chalcopyrite CuGaSe2 [I-42d]
functional: PBE
a-axis lattice constant: 5.688 Å
cell parameter along the c axis: 11.29 Å
crystallographic density Dx: 5.296 g/cc
average nearest-neighbor distance ⟨dNN⟩: 2.446 Å
d_min(Ga–first shell): 2.478 Å
longest Ga–neighbour distance in the first coordination sphere: 2.478 Å
expt.: a = 5.614 Å, density 5.45 g/cm³ (chalcopyrite)

WMoO₆ [Pmc2₁], -0.5% uniaxial strain parallel to [010]
functional: rVV10
a-axis lattice constant: 3.750 Å
cell parameter along the b axis: 3.856 Å
cell parameter along the c axis: 14.22 Å
crystallographic density Dx: 6.071 g/cc
average nearest-neighbor distance ⟨dNN⟩: 1.792 Å
d_min(Mo–first shell): 1.685 Å